First-principles data

crystal  symmetry  method  remark  enthalpy of mixing ΔH_mix from the P-62m end members PdRuSi and PdPtSi [meV per atom]
Pd3RuPt2Si3  Amm2  DFT (PBE)  doubtful: it includes the strain energy of another functional's geometry  -8.110